First-principles data

We ran HSE on a complex of a silicon-on-aluminum substitution and an aluminum monovacancy in wurtzite aluminum nitride (P63mc) (charge 0, spin 1, about C1 symmetry, nucleus: N with 3 Al at 1.81 to 1.82 Å, 3.4 Å from the atom with the most spin) and found that its ¹⁴N isotropic hyperfine coupling constant is 6.52 MHz, its axial part b of the ¹⁴N hyperfine interaction (A∥ = a_iso + 2b) is 3.63 MHz, its ¹⁴N nuclear quadrupole coupling constant is 0.66 MHz, its quadrupolar asymmetry parameter ηQ is 0.21, its ∫(ρ↑ − ρ↓) dV over the atom's Voronoi cell is 0.149 electrons and its Ns↑ − Ns↓ in the atom's PAW sphere is 0.006 electrons.
We ran ωB97M-V/SMD//B3LYP-D4 on the aqueous cleavage of the Nb-O bond of NbO(OH)2-ONbO(OH)2 (a cluster model of Nb2O5) by H3PO4 (3 further explicit waters, etchant at 1 mol/L, a path on which the metal first binds the new group) (remark: this method missed its lab check; includes the metal's uptake of water; the metal may hold too few waters; forms with a further bridge, which can be much lower, were left out) and found that its electronic energy of the reactant complex relative to the isolated reactants is -98.0 kJ mol⁻¹, its Eel(TS1, Nb-O formation) − Eel(separated reactants) is -105.0 kJ mol⁻¹, its reaction intermediate electronic energy (bond not yet cleaved, incoming non-water group coordinated to the metal, zero at infinitely separated reactants) is -147.0 kJ mol⁻¹, its electronic energy of the niobium–oxygen bond cleavage transition state (TS2) referenced to the infinitely separated reactants is -103.0 kJ mol⁻¹ and its electronic energy change from the isolated reactants to the product complex is -123.9 kJ mol⁻¹.